Crystal  Symmetry  System  Theory  Remark  Result
tetragonal La$_2$AlNiO$_6$  P4/mmm  +1% (001) biaxial strain  SevenNet-0 (machine-learned potential)  -  volume per atom 11.5 Å³/atom
trigonal BaSrCaMgSi$_2$O$_8$  P3m1  +3% strain along [0001], no Poisson relaxation  DFT (PBE)  -  E$_{strain}$ 7.310 meV per atom; applied uniaxial stress (σ > 0 for tension) 5.893 GPa
manganese diiodide (MnI$_2$)  -  atomically thin sheet  hybrid DFT (HSE06)  -  calculated bandgap energy 3.36 eV
trigonal TiVI$_6$  P$\bar{3}$1m  -  DFT (LDA)  doubtful: it includes the strain energy of another functional's geometry  formation enthalpy -1.01 eV/atom